Computed values

NaCrF6 (Fm-3m) / r2SCAN / magnetization M 0.12 μ_B/atom
(100) SrRu2GeAs surface (I4mm), d_slab = 6.3 Å / MS-PBEl (remark: doubtful: it includes the strain energy of another functional's geometry) / γ_surf 1.60 J/m²
(010) TaNb3Mo surface (P-1), d_slab = 10.3 Å / PBEsol / electron work function 3.78 eV
(010) scandium sesquitelluride surface (Immm), d_slab = 8.7 Å / r2SCAN / calculated band gap E_g 0.94 eV